DFT results

r2SCAN run on interstitial In near the a-Al2O3/a-InGa3Zn2O8 interface, 5.7 Å into the amorphous InGa3Zn2O8 from interface 2, bonded to 6 O at charge +3, bonded to 1 In + 3 O at charge +1 (remark: one site in one model; shallow levels aren't counted) finished: thermodynamically stable charge state for all Fermi levels in the gap of amorphous InGa3Zn2O8 = 3 e